Computed values

Q: What does BEEF-vdW give for Mg3NiSc4 (Im-3m)?
A: The N(E) within ~0.4 eV of EF is 0.959 states/eV per atom, the Voigt–Reuss–Hill shear modulus is 32.17 GPa, the modulus of elasticity (Hill average) is 81.24 GPa, the max. Γ phonon freq. (computed cell) is 292.6 cm-1, the Poisson's ratio (Voigt–Reuss–Hill average) is 0.263 and the vL (polycrystal) is 5.708 km s⁻¹.

Task: estimate the SCAN+rVV10 result for AlBiO2 (C2/m).
Answer: N(E) within ~0.4 eV of EF 0.134 states/eV per atom

Q: What does TPSS give for TiRh (Cmmm)?
A: The N(E) within ~0.4 eV of EF is 0.991 states/eV per atom.

Q: What does AM05 give for Sc3Co6In2Ga (C2/m)?
A: The N(E) within ~0.4 eV of EF is 0.515 states/eV per atom.

Task: estimate the DFT-LDA result for Ti3WZn2 (P4/mmm).
Answer: N(E) within ~0.4 eV of EF 0.908 states/eV per atom

Task: estimate the DFT (PBEsol) result for MnRh (Pm-3m) (remark: not the ground state).
Answer: N(E) within ~0.4 eV of EF 1.176 states/eV per atom, max. Γ phonon freq. (computed cell) 209.4 cm-1 and maximum spin magnetic moment on a single atom 3.422 μB
In experiments on MnRh (tetragonal CuAu (L1_0) type, P4/mmm), the ordered moment is 2.3 μB (for Mn, 77 K, neutron diffraction).

Task: estimate the HSE12s result for Y2ScRh3Ni3In3 (Imm2) ((010)-plane biaxial strain: +0.5%).
Answer: N(E) within ~0.4 eV of EF 0.446 states/eV per atom, energy relative to the unstrained structure 0.667 meV/atom and mean in-plane stress σ∥ (positive = tensile) 1.171 GPa

Task: estimate the WC result for Nb3Mo2Rh (P4/mmm).
Answer: N(E) within ~0.4 eV of EF 0.734 states/eV per atom

Q: What does mTASK give for 1T-platinum diselenide?
A: The N(E) within ~0.4 eV of EF is 0.135 states/eV per atom.

Q: What does DFT (PBEsol) give for Y3Sc5O4 (C2)?
A: The N(E) within ~0.4 eV of EF is 0.743 states/eV per atom, the Voigt–Reuss–Hill shear modulus is 59.93 GPa, the modulus of elasticity (Hill average) is 150.9 GPa, the max. Γ phonon freq. (computed cell) is 466.0 cm-1, the excess enthalpy over a mechanical mixture of I41/amd Sc2O and I41/amd Y2O is 44.85 meV/atom and the Poisson's ratio (Voigt–Reuss–Hill average) is 0.259.

Q: What does BEEF-vdW give for LaYSeS (Cm)?
A: The N(E) within ~0.4 eV of EF is 0.536 states/eV per atom.

Task: estimate the r2SCAN+SOC result for LaPtSb (Cmcm).
Answer: N(E) within ~0.4 eV of EF 0.364 states/eV per atom

Q: What does hybrid DFT (HSE06) give for MoRu3 (Pm-3m)?
A: The N(E) within ~0.4 eV of EF is 0.711 states/eV per atom and the max. Γ phonon freq. (computed cell) is 229.6 cm-1.

Q: What does DFT (r2SCAN) give for YMnRuP2 (I-4m2)?
A: The N(E) within ~0.4 eV of EF is 0.553 states/eV per atom and the max. Γ phonon freq. (computed cell) is 454.6 cm-1.

Q: What does DFT (PBEsol) give for Y6CN2O3 (C2/m)?
A: The N(E) within ~0.4 eV of EF is 0.196 states/eV per atom, the Voigt–Reuss–Hill shear modulus is 110.8 GPa, the modulus of elasticity (Hill average) is 269.8 GPa, the max. Γ phonon freq. (computed cell) is 531.9 cm-1, the excess enthalpy over a mechanical mixture of R-3m Y2NO and R-3m Y2CO is -29.90 meV/atom and the Poisson's ratio (Voigt–Reuss–Hill average) is 0.217.

Q: What does TM give for La6Sb3Se2S (C2/m) (+3% [010] uniaxial strain)?
A: The N(E) within ~0.4 eV of EF is 0.454 states/eV per atom, the energy relative to the unstrained structure is 12.22 meV/atom and the longitudinal stress in uniaxial tension (+) or compression (−) is 4.110 GPa.

Q: What does PBEsol+D3(BJ) give for InGeSb (P3m1)?
A: The N(E) within ~0.4 eV of EF is 0.344 states/eV per atom.

Task: estimate the DFT (r2SCAN) result for SrCuAl3 (Fmm2).
Answer: N(E) within ~0.4 eV of EF 0.360 states/eV per atom and max. Γ phonon freq. (computed cell) 313.7 cm-1

Q: What does r2SCAN+D3(BJ)+SOC give for Zn2Sn2AsBi3 (C2)?
A: The N(E) within ~0.4 eV of EF is 0.106 states/eV per atom.

Task: estimate the HISS result for SnPbSi2CGe3 (Cm).
Answer: N(E) within ~0.4 eV of EF 0.040 states/eV per atom and excess enthalpy over a mechanical mixture of Cm Sn2Si2CGe3 and Cm Pb2Si2CGe3 16.73 meV/atom

Q: What does DFT-LDA give for WTaC2 (P-3m1)?
A: The N(E) within ~0.4 eV of EF is 0.393 states/eV per atom.

Task: estimate the mTASK result for TiSn3S6Te2 (P3m1) (-1.5% [11-20] uniaxial strain).
Answer: N(E) within ~0.4 eV of EF 0.179 states/eV per atom

Q: What does v2-sregTM give for Hg4SiGe3Te4 (P3m1) (-2.25% biaxial strain in the (0001) plane, other dimensions held)?
A: The N(E) within ~0.4 eV of EF is 0.263 states/eV per atom.

Task: estimate the SOGGA result for MgY2 (P4/mmm).
Answer: N(E) within ~0.4 eV of EF 1.259 states/eV per atom

Task: estimate the DFT (r2SCAN) result for zirconium monosulfide (ZrS) (P4/nmm).
Answer: N(E) within ~0.4 eV of EF 0.588 states/eV per atom

Task: estimate the WC result for RhIn2 (I4/mcm).
Answer: N(E) within ~0.4 eV of EF 0.508 states/eV per atom

Q: What does r2SCAN-L give for Mg4Nb2Pd3Au3 (I4/mmm)?
A: The N(E) within ~0.4 eV of EF is 0.535 states/eV per atom.

Q: What does hybrid DFT (HSE06) give for VCuAs (P4/nmm)?
A: The N(E) within ~0.4 eV of EF is 0.415 states/eV per atom and the max. Γ phonon freq. (computed cell) is 345.3 cm-1.

Task: estimate the optB88-vdW result for Hf4SnPbAs6 (I-42m) ((100)-plane biaxial strain: -0.8%) (remark: doubtful).
Answer: N(E) within ~0.4 eV of EF 0.390 states/eV per atom

Q: What does vdW-DF-cx give for HfFe2Pd9 (P-3m1) (remark: not the ground state)?
A: The N(E) within ~0.4 eV of EF is 0.866 states/eV per atom, the spin polarisation in the vicinity of the Fermi level is -40.12 % and the maximum spin magnetic moment on a single atom is 3.332 μB.

Q: What does AM05 give for tantalum nitride (TaN) (Pm-3m)?
A: The N(E) within ~0.4 eV of EF is 0.656 states/eV per atom.

Q: What does DFT (PBEsol) give for LaYIr2Al (C2)?
A: The N(E) within ~0.4 eV of EF is 0.618 states/eV per atom.